r2SCAN-D4/SMD//B3LYP-D4 predicts that the reaction of In(NH₂)₂(NH₃)(NHIn(NH₂)₂(NH₃)) with HF in water to yield InF(NH₂)₂(NH₃) and In(NH₂)₃(NH₃) (non-ionized species at 1 mol·L⁻¹ in pure water, solvent not modeled explicitly) (remark: checked against only a few measurements; the continuum hydrates HF too weakly) has a Gibbs energy of reaction at 25 °C of -78.6 kJ/mol. LC-ωPBE-D3(BJ)/SMD//B3LYP-D4 predicts that the reaction NH₂OH + GeH(SiH₃)₃ → Ge(ONH₂)(SiH₃)₃ + H₂ in aqueous solution (non-ionized species at 1 mol·L⁻¹ in pure water, solvent not modeled explicitly) (remark: checked against only a few measurements) has a Gibbs energy of reaction at 25 °C of 26.9 kJ/mol. r2SCAN-D4/SMD//B3LYP-D4 predicts that the reaction HOCl + SiH(SiH₃)₂(OSiH₃) → HCl + Si(OH)(SiH₃)₂(OSiH₃) in aqueous solution (non-ionized species at 1 mol·L⁻¹ in pure water, solvent not modeled explicitly) (remark: checked against only a few measurements) has a Gibbs energy of reaction at 25 °C of -345.0 kJ/mol. r2SCAN-D4/SMD//B3LYP-D4 predicts that the reaction HF + GeH(GeH₃)(SiH₃)₂ → GeF(GeH₃)(SiH₃)₂ + H₂ in aqueous solution (non-ionized species at 1 mol·L⁻¹ in pure water, solvent not modeled explicitly) (remark: checked against only a few measurements; the continuum hydrates HF too weakly) has a Gibbs energy of reaction at 25 °C of -23.4 kJ/mol. PBE0-D3(BJ)/SMD//B3LYP-D4 gives the reaction HF + SiF₃(CH₂Cl) → CH₃Cl + SiF₄ in aqueous solution (non-ionized species at 1 mol·L⁻¹ in pure water, solvent not modeled explicitly) (remark: checked against only a few measurements; the continuum hydrates HF too weakly) a Gibbs energy of reaction at 25 °C of -117.0 kJ/mol. ωB97M-V/C-PCM//B3LYP-D4 predicts that the reaction between H₃PO₄ and Zr(OH)(OSiH₃)₃ in aqueous solution giving Zr(OH)(OSiH₃)₂(OP(O)(OH)₂) and SiH₃(OH) (non-ionized species at 1 mol·L⁻¹ in pure water, solvent not modeled explicitly) (remark: checked against only a few measurements) has a Gibbs energy of reaction at 25 °C of 11.6 kJ/mol. ωB97M-V/C-PCM//B3LYP-D4 gives the reaction H₂O + [Si(O)(OSiH₃)₃]⁻ = SiH₃(OH) + [Si(O)(OH)(OSiH₃)₂]⁻ (aqueous, as written) (non-ionized species at 1 mol·L⁻¹ in pure water, solvent not modeled explicitly) (remark: checked against only a few measurements) a Gibbs energy of reaction at 25 °C of 9.8 kJ/mol. DLPNO-CCSD(T)/CBS//B3LYP-D4 plus ωB97M-V/SMD solvation gives the reaction HCl + AlCl₂(SbH₂)(H₂O) → AlCl₃(H₂O) + SbH₃ in aqueous solution (non-ionized species at 1 mol·L⁻¹ in pure water, solvent not modeled explicitly) (remark: checked against only a few measurements) a Gibbs energy of reaction at 25 °C of -108.3 kJ/mol. r2SCAN-D4/SMD//B3LYP-D4 predicts that the aqueous reaction S(O)2(OH)(OOH) + GeH(OH)(SiH3)2 → H2SO4 + GeH(OH)(SiH3)(OSiH3) (undissociated molecules at 1 mol/L in pure water, no explicit solvent) (remark: checked against only a few measurements) has a Gibbs energy of reaction at 25 °C of -452.0 kJ/mol. ωB97M-V/C-PCM//B3LYP-D4 predicts that the aqueous reaction SiH2(CH3)2 + H2O2 → SiH(OH)(CH3)2 + H2O (undissociated molecules at 1 mol/L in pure water, no explicit solvent) (remark: checked against only a few measurements) has a Gibbs energy of reaction at 25 °C of -427.7 kJ/mol. ωB97M-V/SMD//B3LYP-D4 gives the reaction S(O)₂(OH)(OOH) + GeH₃(GeH₃) → H₂SO₄ + GeH₃(OGeH₃) in aqueous solution (non-ionized species at 1 mol·L⁻¹ in pure water, solvent not modeled explicitly) (remark: checked against only a few measurements) a Gibbs energy of reaction at 25 °C of -368.8 kJ/mol and an electronic energy of reaction of -371.0 kJ/mol. r2SCAN-D4/SMD//B3LYP-D4 predicts that the aqueous reaction H2O2 + H12OSi6 (SMILES O[SiH]1[SiH2][SiH2][SiH2][SiH2][SiH2]1) → H2O + H12O2Si6 (SMILES O[SiH]1O[SiH2][SiH2][SiH2][SiH2][SiH2]1) (non-ionized species at 1 mol·L⁻¹ in pure water, solvent not modeled explicitly) (remark: checked against only a few measurements) has a Gibbs energy of reaction at 25 °C of -502.9 kJ/mol. DLPNO-CCSD(T)/CBS//B3LYP-D4 plus ωB97M-V/SMD solvation predicts that the aqueous reaction H2O2 + Si(OH)2(NHSiH3)2 → SiH3(NH2) + Si(OH)2(OOH)(NHSiH3) (undissociated molecules at 1 mol/L in pure water, no explicit solvent) (remark: checked against only a few measurements) has a Gibbs energy of reaction at 25 °C of -13.9 kJ/mol. ωB97M-V/C-PCM//B3LYP-D4 gives the aqueous reaction HCl + AlCl2(NH2)(H2O) → NH3 + AlCl3(H2O) (undissociated molecules at 1 mol/L in pure water, no explicit solvent) (remark: checked against only a few measurements) a Gibbs energy of reaction at 25 °C of 15.6 kJ/mol. r2SCAN-D4/SMD//B3LYP-D4 gives the reaction H₂O + Ge(OH)(OGeH₃)₃ → GeH₃(OH) + Ge(OH)₂(OGeH₃)₂ in aqueous solution (non-ionized species at 1 mol·L⁻¹ in pure water, solvent not modeled explicitly) (remark: checked against only a few measurements) a Gibbs energy of reaction at 25 °C of -4.1 kJ/mol. ωB97M-V/C-PCM//B3LYP-D4 predicts that the reaction of Sn(OH)₃(OSnF₂(OH)) with HF in water to yield SnF₃(OH) and Sn(OH)₄ (non-ionized species at 1 mol·L⁻¹ in pure water, solvent not modeled explicitly) (remark: checked against only a few measurements) has a Gibbs energy of reaction at 25 °C of -16.4 kJ/mol.